1. InPdSr (P-62m, hexagonal): r²SCAN cell volume per atom 24.9 A^3/atom
2. CaLa5In4 (P4/mmm): r²SCAN per-atom electron population of the occupied La(5d) states 2.3, DOS-weighted average of E − E_F over occupied La 5d states -1.44 eV, per-atom electron population of the occupied La(4f) states 0.1, DOS-weighted average of E − E_F over occupied La 4f states -0.85 eV, per-atom electron population of the occupied In(5s) states 1.2, DOS-weighted average of E − E_F over occupied In 5s states -5.34 eV